Simulation summary

- monoclinic HfO2 (P21/c), Os on Hf's site, charge +2, spin 1, about C1 symmetry, nucleus: O with 1 Os at 1.88 Å and 2 Hf at 2.22 to 2.26 Å, 1.88 Å from the atom with the most spin: DFT-HSE06 ¹⁷O HFC principal value A$_{ii}$ (lowest in magnitude) -4.01 MHz, ¹⁷O A-tensor eigenvalue of intermediate magnitude 5.04 MHz, largest-magnitude principal value of the ¹⁷O hyperfine tensor -25.6 MHz, core correction A$_{1c}$ to the ¹⁷O Fermi-contact hyperfine coupling 9.29 MHz
- a regular Si-N bond near the interface of Si3N4 on Si(001), 1.8 Å into the amorphous Si3N4 from interface 1, total charge 0, reaction: among the atoms of Si-N + H2, a step that breaks H-H and forms Si-H, Si-H and N-H: RPBE (remark: one path at one site in one model; not checked against measurements) ΔE$_{IS}$ vs. neutral site + H$_{2}$(g) 0.54 eV, E$_{FS}$ relative to neutral site + H$_{2}$(g) 1.56 eV
- P-doped 2H-WSe$_{2}$ (P63/mmc) with 2.08% of Se sites substituted (6.7×10²⁰ cm⁻³), bulk layered material, ordered neutral dopants, lattice constants fixed at pristine r2SCAN+rVV10 values, SOC neglected: LAK on r2SCAN+rVV10 geometries (remark: not checked against measurements) band velocity renormalization v/v$_{undoped}$ at the Fermi surface (corrected for Brillouin-zone folding) 0.95, band-unfolding weight on the Fermi surface 79 %, fraction of the band's weight on phosphorus at the Fermi surface 5.5 %, replaced-atom character of the undoped band at the Fermi surface 0.5 %
- SiF(a) + H(a) → HF(a) + Si(a) on Pt(111): r2SCAN+rVV10//rev-vdW-DF2 (remark: the same calculation in rev-vdW-DF2 missed its lab check) activation barrier with respect to the separately adsorbed reactants 2.46 eV
- cubic ZnS, Sn at the Zn position ($\mathrm{Sn_{Zn}}$): DFT-HSE06 (remark: the host's gap may be too narrow) transition level ε(+2/+1) measured from the VBM 1.61 eV, transition level ε(+2/+1) measured down from the CBM 1.77 eV, transition level ε(+1/0) measured from the VBM 1.85 eV, transition level ε(+1/0) measured down from the CBM 1.53 eV
- shorted wurtzite-Al$_{0.67}$Sc$_{0.33}$N (0001) capacitor with Pt(111) as the lower and Au(111) as the upper electrode, 8 cation planes thick, ordered alloy with zigzag chains of the rarer cation, fcc Pt and fcc Au strained to fit the film, abrupt single-domain model, polarized toward the top interface, planes counted from the interface that the polarization points away from: r2SCAN+rVV10 (remark: not checked against measurements) average Bader charge of the cations in cation plane 1 2.24 e, average Bader charge of the cations in cation plane 2 2.24 e, average Bader charge of the cations in cation plane 3 2.24 e, average Bader charge of the cations in cation plane 4 2.24 e, average Bader charge of the cations in cation plane 5 2.24 e, average Bader charge of the cations in cation plane 6 2.24 e
- Zr$_{2}$Al$_{2}$O$_{7}$ in the amorphous state, one N2 molecule, at one cell's bottleneck, in a ring of 1 Al, 3 Zr and 4 O atoms, centred 1.84 Å from the nearest atom of the undisturbed glass, closest contact N to O 2.18 Å: transition-state theory on r2SCAN+rVV10 (remark: not checked against measurements; a learned potential made the glass; bonds of the glass change; for the intact gas, which may also react with the glass; the gas is partly an ion, which semilocal DFT favours; the barrier is only a lower bound for its path; a lower path may be missing; uncertain by an order of magnitude or more; a real film may be far more permeable) decadic logarithm of the gas permeability coefficient in mol·m⁻¹·s⁻¹·Pa⁻¹ for that cell at infinite dilution and 25 °C -99.0, decadic logarithm of the gas permeability coefficient in mol·m⁻¹·s⁻¹·Pa⁻¹ for that cell at infinite dilution and 200 °C -68.3, decadic logarithm of the gas permeability coefficient in mol·m⁻¹·s⁻¹·Pa⁻¹ for that cell at infinite dilution and 400 °C -52.8
- hydroxylated α-cristobalite SiO$_{2}$(101) (single silanols, 4.9 OH/nm²), C atom (in C4H12NO3Si; bonded to 3 H and C; one of 2 alike) of the adsorbed product of the step O-SiH2(NEt2)* + O3 → O-SiH(NEt2)(OOOH)* (earlier: SiH2(NEt2)2 binds at O-H and loses NEt2 as HNEt2), adsorbate coverage of 0.61 per nm²: PBEsol ΔSCF on r2SCAN+rVV10 geometries (remark: not checked against measurements; the product may have lower forms) ΔBE(C 1s) relative to the C bonded to 3 H and C in gaseous bis(diethylamino)silane -0.02 eV
- ordered AlSb$_{0.125}$As$_{0.875}$ (F-43m), Pd at the Al position ($\mathrm{Pd_{Al}}$), ordered alloy, 16e site, first shell of 3 As and 1 Sb atoms, mean neighbour distance 2.49 Å: G0W0@r2SCAN + r2SCAN relaxation energies (remark: less sure for a partly filled d or f shell; a charge may not be stable; a lower state may be missing; not converged with the cell's size; not checked against measurements) transition level ε(−1/−2) measured from the VBM 1.78 eV
- reaction NiCp(NO)* → Ni(cyclo[CCHCHCHCH])(NO)* + H* on Al/Ni-terminated NiAl(110) precovered with 4.3 C2H5 per nm², periodic surface cell of 0.94 square nanometres: optB88-vdW//rev-vdW-DF2 (remark: the same calculation in rev-vdW-DF2 missed its lab check on clean surfaces' barriers; the barrier may be too high, as the path starts above the reactants' lowest state; the layer rearranges into a higher form than its reference, and a lower one may exist) transition-state energy referenced to the vapour-phase reactant 0.28 eV, ΔE$_{TS}$ relative to the clean surface (gas-phase reference for both) 0.85 eV
- Si-N cleavage reaction in the SiN_x wet etch by aqueous H$_{3}$PO$_{4}$ (model cluster SiF$_{3}$-NHSiH$_{3}$), no added explicit waters, c(etchant) = 1 mol dm⁻³, via an associative pathway: ωB97M-V/SMD//B3LYP-D4 (remark: this method missed its lab check) Gibbs free energy of the reactant complex relative to the separated reactants at 25 °C 22.1 kJ/mol, free energy of intermediate 1 (adduct) at 25 °C with respect to the separated reactants 15.7 kJ/mol, relative Gibbs energy of TS2 (hydrogen transfer, 25 °C, separated reactants as zero) 30.2 kJ/mol, Gibbs free energy of the second intermediate (adduct) relative to the separated reactants at 25 °C -13.1 kJ/mol, G(TS3, Si-N breaking + H transfer) − G(separated reactants) at 25 °C 22.8 kJ/mol, ΔG$_{PC}$ relative to isolated reactants (T = 25 °C) -22.5 kJ/mol
- baddeleyite (ZrO$_{2}$), Al–Cl defect pair ($\mathrm{Al_{Zr}}$–$\mathrm{Cl_{O}}$), charge -1, spin 1/2, on the O site with 3 Zr at a mean 2.09 Å, about C1 symmetry, nucleus: Zr with 7 O at 2.05 to 2.31 Å, 5.65 Å from the atom with the most spin: DFT-HSE06 (remark: hardly checked against measurements for such a metal; the orbital term is left out, and may be large; the isotropic part lacks core polarization) b(⁹¹Zr) (axial hf coupling, A∥ = a + 2b) 0.41 MHz
- solid Fe(C12H28N2)Cl2 (C12H28N2 has SMILES CN(CCN(C)C(C)(C)C)C(C)(C)C), C2/c molecular crystal with 2 formula units in the primitive unit cell: rev-vdW-DF2 (remark: this method missed its lab check on differences between like compounds; this functional's sublimation energies depend on the pseudopotentials) static energy of sublimation ΔE$_{sub}$, phonons and molecular vibrations excluded 144.4 kJ/mol, enthalpy of sublimation at 298 K, estimated as the static sublimation energy minus 2RT 139.5 kJ/mol, energy required to separate the crystal into isolated molecules frozen at their crystal geometry 151.1 kJ/mol, single-molecule energy change on optimisation in vacuo from the solid-state geometry -6.7 kJ/mol
- α-GaN, In–vacancy defect pair ($\mathrm{In_{Ga}}$–$\mathrm{Vac_{Ga}}$), total spin moment of 3 μB in the 0 charge state and 2 μB in the -1 charge state: DFT-HSE06 (remark: the spin is unsure; the carrier changes its orbital on the way; such barriers missed their lab check, and real ones can be far lower) Marcus electron-capture barrier, q = 0 0.85 eV, Marcus activation energy for hole capture by the defect in charge state -1 0.34 eV
- wurtzite ZnO, Mg–Sn defect pair ($\mathrm{Mg_{Zn}}$–$\mathrm{Sn_{Zn}}$), charge +1, spin 1/2, about Cs symmetry, nucleus: Sn with 4 O at 2.02 to 2.03 Å, part of the defect and with the most spin: DFT-HSE06 (remark: probably depends on the cell's size; the isotropic part lacks core polarization) a$_{iso}$(¹¹⁹Sn) -9440 MHz, axial component b of the tin-119 hyperfine tensor (A∥ = A$_{iso}$ + 2b) -0.29 MHz
- bare rutile TiO2(110), etch step *Ti + *OH + HF(g) → *Ti-F + H2O(g) (HF turning OH into H2O; once the site has reacted with 1 HF), 1.15 nm² cell: HSE06-D3(BJ)//r2SCAN+rVV10 (remark: not checked against measurements; sensitive to the slab's thickness) E$_{rxn}$, isolated reactants to isolated products 0.59 eV, reaction energy ΔE = E(separated products) − E(separated reactants), best site found -0.24 eV, energy of reaction from the isolated reactants to the adsorbed products, without desorption -1.06 eV
- pristine (0001) facet of Co, ordered monolayer of the carboxylic acid C11H5F17O2 (R-COOH → RCOO* + ½ H2, R = 1H,1H,2H,2H-perfluorodecyl), 3.17 × 10¹⁴ molecules/cm², 1 per cell: optB88-vdW on rev-vdW-DF2 geometries (remark: not checked against measurements; uncertain by about 0.2 μB) change in spin moment of the ferromagnetic slab upon adsorption -0.1 μB per molecule
- clean (0001)-oriented α-Al$_{2}$O$_{3}$ surface, C atom (in C6H16NSi; bonded to H, N and 2 C; one of 2 alike) of the adsorbed product of the step SiH3* → SiH2* + H* (earlier: SiH3(NiPr2) dissociates at its bond to NiPr2), adsorbate coverage of 0.73 per nm²: PBEsol ΔSCF on r2SCAN+rVV10 geometries (remark: not checked against measurements; the product may have lower forms) core-level C 1s binding-energy shift (relative to C bonded to H, N and 2 C in gaseous SiH3(NiPr2)) -1.12 eV
- reaction Co(CH3C(O)CHC(CH2)O)(acac)2* → Co(acac)2* + CH3C(O)CHC(CH2)O* on Al/Co-terminated CoAl(110), acac: acetylacetonate: harmonic transition-state theory on optB88-vdW//rev-vdW-DF2 (remark: the same calculation in rev-vdW-DF2 missed its lab check on barriers; the program warned about an electronic state; close to its periodic image, so may depend on the cell's size; no saddle was found on the path) log10 of the reverse reaction rate per site in s⁻¹ at unit coverages and 300 °C 3.9
- reaction of Ti(CH$_{3}$)Cl$_{3}$ with SiH$_{2}$Cl$_{2}$ to form Ti(SiHCl$_{2}$)Cl$_{3}$ and CH$_{4}$ in the gas phase: CCSD(T)//ωB97X-D3(BJ) (remark: not checked against measurements; its basis overbinds saddles with such heavy atoms, so the barrier is probably too low) ΔH‡(298 K) relative to separated reactants on the singlet surface 108.1 kJ/mol
- CH$_{3}$I adsorbed on η2-CuAl(001) terminated by Al and Cu (axes b < c < a): optB88-vdW//rev-vdW-DF2 (remark: the same calculation in rev-vdW-DF2 missed its lab check) adsorption energy (negative values indicate binding) -0.65 eV, formation energy (gas-phase references: CH$_{4}$, HI, H$_{2}$) -0.02 eV
- reaction Si3H8* → SiH3SiHSiH3* + H* on Si-terminated PtSi(011) (axes b < a < c) precovered with 4.4 PF3 per nm², periodic surface cell of 1.58 square nanometres: harmonic transition-state theory on RPBE//rev-vdW-DF2 (remark: the layer has a lower arrangement that the search missed; the search may have missed a lower arrangement of the layer; may be too fast, as any rise to the separated fragments isn't counted; the reactant is unbound in this method, so this means little) 200 °C forward rate constant, log10(k/s⁻¹) 2.5, 300 °C forward rate constant, log10(k/s⁻¹) 4.0, 400 °C forward rate constant, log10(k/s⁻¹) 5.0
- amorphous ternary oxide containing gallium and zinc in a mole ratio of 2 to 1, O atom (bonded to 3 Ga; 3.04 Å from the defect) at an O vacancy (charge +2; the missing O was bonded to 3 Ga; nearest metals Ga at 2.0 Å, Ga at 2.5 Å, Ga at 3.1 Å, Ga at 3.5 Å and Ga at 3.5 Å): HSE06 on r2SCAN geometries (remark: such values missed their lab check; a learned potential made the glass) ¹⁷O quadrupolar coupling constant C_Q 6.48 MHz
- Al(CH$_{3}$)$_{3}$/Ni$_{2}$Al$_{3}$(10-11) (Al-terminated): detailed balance with unit sticking on rev-vdW-DF2 (remark: this method missed its lab check on binding energies; some starts fell apart, so it may be short-lived) log10 of the desorption rate constant in s⁻¹ at 200 °C 5.8, log10 of the desorption rate constant in s⁻¹ at 300 °C 7.8, log10 of the desorption rate constant in s⁻¹ at 400 °C 9.2